DFT results

Al3N5Sc3Si (Cm, no. 8), middle impurity pair | PET-OMAD-S+D3(BJ) (machine-learned potential) (remark: doubtful: the cells may differ in a second way, such as a distortion that only some of them made, so their differences needn't come from the stated change) | E_int of the pair (< 0 for attraction) -3.362 eV
BiGa8Se7 (C2/m, no. 12), two solute atoms near each other | rVV10 (remark: doubtful) | E_int of the pair (< 0 for attraction) -0.361 eV
MoNb8Rh7 (Cmmm, no. 65), dopants far apart | r2SCAN (remark: doubtful) | E_int of the pair (< 0 for attraction) -0.507 eV
Mg7PTe8 (Fmm2, no. 42), two solute atoms near each other | LDA | E_int of the pair (< 0 for attraction) -1.260 eV